DFT results

orthorhombic B₄N₃P (space group Imm2, No. 44) by PBE+D3(BJ) => V/N 10 A^3/atom